Simulation summary

r2SCAN gives RaZn(CO3)F2 (P63/m) a r2SCAN gap without the coupling of 5.48 eV. r2SCAN predicts that Cs2SrH2F2 (I4/mmm) has a r2SCAN gap without the coupling of 4.02 eV. r2SCAN gives LiAgSnBr4 (Imma) a r2SCAN gap without the coupling of 2.93 eV. r2SCAN predicts that orthorhombic CsMgH3 has a r2SCAN gap without the coupling of 3.51 eV. r2SCAN predicts that Ca2IrH5 (I4mm) has a r2SCAN gap without the coupling of 1.04 eV. r2SCAN gives Cs3NaIn2Br6 (C2/m) a r2SCAN gap without the coupling of 2.95 eV. r2SCAN predicts that Zn3TeS2 (Cc) has a r2SCAN gap without the coupling of 2.05 eV. r2SCAN gives CaGaTaO5 (C2/c) a r2SCAN gap without the coupling of 4.22 eV. r2SCAN gives La4Ti3O8S4 (C2) a r2SCAN gap without the coupling of 1.57 eV. r2SCAN predicts that In2ThBr6 (C2/c) has a r2SCAN gap without the coupling of 2.93 eV. r2SCAN gives SrTeS3 (P212121) a r2SCAN gap without the coupling of 1.61 eV. r2SCAN predicts that Rb2Hg2PdBr8 (C2/m) has a r2SCAN gap without the coupling of 1.65 eV. r2SCAN predicts that B2TeO5 (C2/c) has a r2SCAN gap without the coupling of 4.02 eV. r2SCAN gives RaCoIO6 (P312) a r2SCAN gap without the coupling of 2.06 eV. r2SCAN gives Ba2TiSe2S2 (I4/mmm) a r2SCAN gap without the coupling of 0.06 eV. r2SCAN predicts that Sc2W3O12 (P2/c) has a r2SCAN gap without the coupling of 3.76 eV. r2SCAN predicts that Ba2Mg2Sb3 (C2/m) has a r2SCAN gap without the coupling of 0.50 eV. r2SCAN predicts that LiPdPaS3 (Cmcm) has a r2SCAN gap without the coupling of 0.83 eV. r2SCAN predicts that TaIrSi (F-43m) has a r2SCAN gap without the coupling of 1.00 eV. r2SCAN predicts that Rb2HgZrCl6 (R-3) has a r2SCAN gap without the coupling of 2.53 eV. r2SCAN gives CsBSe3 (P2_1/c) a r2SCAN gap without the coupling of 1.98 eV. r2SCAN predicts that C6H10N4O4 (P-1) has a r2SCAN gap without the coupling of 4.06 eV. r2SCAN gives K2UB2O7 (C2/c) a r2SCAN gap without the coupling of 2.50 eV. r2SCAN gives HgCdS2 (P3m1) a r2SCAN gap without the coupling of 0.60 eV. r2SCAN predicts that Cs3VF8 (P6_3mc) has a r2SCAN gap without the coupling of 0.53 eV. r2SCAN gives LaNiI (P-3m1) a r2SCAN gap without the coupling of 0.17 eV. r2SCAN predicts that CdAl2Se2S2 (C2) has a r2SCAN gap without the coupling of 2.85 eV. r2SCAN gives FrLiLa2O4 (Cmcm) a r2SCAN gap without the coupling of 3.59 eV. r2SCAN gives Ag2CdSnSe3S (Cm) a r2SCAN gap without the coupling of 0.28 eV. r2SCAN predicts that CsRb2Cu3As2 (R-3m) has a r2SCAN gap without the coupling of 1.52 eV. r2SCAN predicts that C12H11Br4NO2 (P2_1) has a r2SCAN gap without the coupling of 3.95 eV. r2SCAN predicts that RbSrPO4 (Pnma) has a r2SCAN gap without the coupling of 6.06 eV.